Calculated properties

| Compound | Space group | Case | Functional | Remark | Result | experimental value |
|---|---|---|---|---|---|---|
| Ba2SnTiO6 | Fm-3m, cubic | -1% uniaxial strain along [110] | DFT (PBEsol) | doubtful | harmonic mean of the directional hole effective masses 1.040 m0 | - |
| LiMg6GaO8 | P4/mmm, tetragonal | +2% uniaxial strain along [110] | MS2 | - | harmonic mean of the directional hole effective masses 1.446 m0 | - |
| Zn2GaSc3O8 | Cm, monoclinic | on the lattice of Zn2GaAl3O8 | DFT-LDA | - | harmonic mean of the directional hole effective masses 1.315 m0 | - |
| La4N2S3 | Pnnm, orthorhombic | - | DFT (PBE) | - | harmonic mean of the directional hole effective masses 1.268 m0 | - |
| Pb3HfSn2O9 | Cmmm, orthorhombic | - | DFT (PBE) | doubtful | harmonic mean of the directional hole effective masses 1.691 m0 | - |
| WMo3Se6Te2 | P3m1, trigonal | - | rev-vdW-DF2 | - | harmonic mean of the directional hole effective masses 1.260 m0 | - |
| BaCaTi2O6 | P4mm, tetragonal | - | MS2 | doubtful | harmonic mean of the directional hole effective masses 1.570 m0 | - |
| CdZn2Se3 | P3m1, trigonal | +1% uniaxial strain along [11-20] | DFT (r2SCAN) | - | harmonic mean of the directional hole effective masses 0.365 m0; ΔE vs. the undeformed cell 0.465 meV per atom; uniaxial stress (tension positive) 0.605 GPa | - |
| 6H-silicon carbide | - | - | GFN1-xTB (tight binding) | - | harmonic mean of the directional hole effective masses 0.925 m0 | hole mass 1 m_e (6H, single overall value) |
| ScYAl2O6 | Imm2 | - | DFT (PBEsol) | - | harmonic mean of the directional hole effective masses 1.144 m0 | - |
| YAlO3 | Pnma | +1% uniaxial strain along [001] | DFT (PBEsol) | - | harmonic mean of the directional hole effective masses 0.984 m0; ΔE vs. the undeformed cell 0.845 meV per atom; uniaxial stress (tension positive) 2.886 GPa | - |
| Zn2Ge3Pb3O8 | P4mm, tetragonal | - | DFT-LDA | doubtful: the gap is so narrow that the bands may be inverted | harmonic mean of the directional hole effective masses 0.732 m0 | - |
| CuBiBr4 | Cmmm, orthorhombic | - | DFT (r2SCAN) | doubtful | harmonic mean of the directional hole effective masses 1.348 m0 | - |
| Mg2CdZnO4 | Pmm2, orthorhombic | - | DFT (PBEsol) | - | harmonic mean of the directional hole effective masses 1.273 m0 | - |
| Na2TaNbO6 | Pmm2, orthorhombic | at 9 GPa | DFT (r2SCAN) | doubtful | harmonic mean of the directional hole effective masses 1.543 m0 | - |
| WMoTe4 | Pmma, orthorhombic | - | rev-vdW-DF2 | doubtful | harmonic mean of the directional hole effective masses 1.374 m0 | - |
| Cs2SnBr4Cl2 | I4/mmm | - | AM05 | doubtful | harmonic mean of the directional hole effective masses 1.292 m0 | - |
| Bi2FeAlO6 | R3, rhombohedral | +1.6% biaxial strain in the (11-20) plane | DFT (PBE) | doubtful | harmonic mean of the directional hole effective masses 2.994 m0 | - |
| PbSb2O6-type strontium metaantimonate | P-31m, trigonal | - | DFT (PBE) | - | harmonic mean of the directional hole effective masses 3.696 m0 | - |
| cubic caesium antimonide | - | +1.2% uniaxial strain along [110] | DFT (PBEsol) | doubtful | harmonic mean of the directional hole effective masses 0.621 m0 | - |
| SnGePCl | - | sheet | DFT (PBE) | doubtful | harmonic mean of the directional hole effective masses 0.466 m0 | - |
| ScLiSTe | Pmm2 | - | DFT (r2SCAN) | doubtful: the gap is so narrow that the bands may be inverted | harmonic mean of the directional hole effective masses 0.630 m0 | - |
| PbSrSn2O6 | P4/mmm, tetragonal | - | SCAN | doubtful | harmonic mean of the directional hole effective masses 1.355 m0 | - |
| In3Al3P4As2 | Cm | +1.6% biaxial strain in the (010) plane, other dimensions held | PBEsol+D3 | - | harmonic mean of the directional hole effective masses 0.231 m0 | - |
| Cu2In2SSe3 | C2, monoclinic | - | rSCAN | doubtful: the gap is so narrow that the bands may be inverted | harmonic mean of the directional hole effective masses 0.624 m0 | - |
| SnGe3Se8 | P-4, tetragonal | - | GLLB-SC | - | harmonic mean of the directional hole effective masses 0.465 m0 | - |
| α-lithium metaaluminate | R-3m, rhombohedral | at 12 GPa | PBE+D3(BJ) | - | harmonic mean of the directional hole effective masses 1.692 m0 | - |
| In3ScO6 | R-3, rhombohedral | R-3 order with 50% unlike pairs | DFT (PBE) | doubtful | harmonic mean of the directional hole effective masses 1.899 m0 | - |
| Ga5NP3As | Imm2, orthorhombic | - | DFT (PBEsol) | - | harmonic mean of the directional hole effective masses 0.150 m0; G_VRH 54.14 GPa; isotropic Young's modulus in the Voigt–Reuss–Hill (VRH) scheme 135.9 GPa; Poisson's ratio (Voigt–Reuss–Hill average) 0.255; empirical Vickers hardness estimate 8.175 GPa | - |
| SnGeSi6O16 | C2, monoclinic | -2% biaxial strain in the (010) plane | DFT (PBEsol) | doubtful | harmonic mean of the directional hole effective masses 3.187 m0 | - |
| α-germanium monotelluride | - | +1.5% biaxial strain in the (0001) plane, other dimensions held | DFT (PBE) | - | harmonic mean of the directional hole effective masses 0.164 m0 | GeTe (R3m): hole mass 0.3 m_e (2e+20 carriers per cm³, density-of-states) |
| Sc2Ge2Te5 | P-3m1, trigonal | +0.5% biaxial strain in the (11-20) plane | r2SCAN+rVV10 | doubtful | harmonic mean of the directional hole effective masses 0.863 m0 | - |